Simulation summary

| Compound | Symmetry | System | Theory | Frequency below which phonons contribute 50% of κ_L [cm^-1] | Frequency below which phonons contribute 90% of κ_L [cm^-1] |
|---|---|---|---|---|---|
| CaSnB2S6 | R-3 | at 300 K | r2SCAN | 44 | 150 |